[r²SCAN+rVV10] monolayer MoSi2N4 on Nb2CS2: work per unit area to rigidly separate the interface = 0.330 J m-2, interlayer distance = 3.26 Å, work function Φ of the contact = 5.772 eV, ΔE_vac on adding the sheet = -0.365 eV